When VPd3 [P63/mmc] is calculated with r2SCAN, the (ρλ)_max (worst transport axis) is 16.9 ×10⁻¹⁶ Ω m².

We ran r2SCAN on In₄ZnAg₁₅ [P4/mmm] and found that its (ρλ)_max (worst transport axis) is 12.0 ×10⁻¹⁶ Ω m².

When InPtRhTi [I4̄m2] is calculated with r2SCAN, the (ρλ)_max (worst transport axis) is 62.4 ×10⁻¹⁶ Ω m².

We ran r²SCAN+rVV10 on Ni2Se2BrCl [Pmm2] and found that its (ρλ)_max (worst transport axis) is 62.6 ×10⁻¹⁶ Ω m².

We ran r2SCAN on Al₃Ag₂La₂ [Cmcm] and found that its (ρλ)_max (worst transport axis) is 33.8 ×10⁻¹⁶ Ω m² and its spin polarization P of the electric current is 0.0 %.

We ran r2SCAN on Y₅CS₄ [I4/mmm] and found that its (ρλ)_max (worst transport axis) is 36.4 ×10⁻¹⁶ Ω m².

We ran r2SCAN on AlIn₇Mg₄ [P3̄m1] and found that its (ρλ)_max (worst transport axis) is 17.2 ×10⁻¹⁶ Ω m².

We ran r2SCAN on HfTiZn [P4/nmm] and found that its (ρλ)_max (worst transport axis) is 20.2 ×10⁻¹⁶ Ω m².

When Ru₁₂Sc₂Si₇ [P6̄] is calculated with r2SCAN, the (ρλ)_max (worst transport axis) is 45.2 ×10⁻¹⁶ Ω m².

We ran r2SCAN on Hf₃C₂N [Immm] and found that its (ρλ)_max (worst transport axis) is 14.9 ×10⁻¹⁶ Ω m².

We ran r2SCAN on Sc₆AgS₄ [Cmcm] and found that its (ρλ)_max (worst transport axis) is 35.9 ×10⁻¹⁶ Ω m².

We ran r2SCAN on Ca2MgZn3Ge4 [P-4m2] and found that its (ρλ)_max (worst transport axis) is 150 ×10⁻¹⁶ Ω m².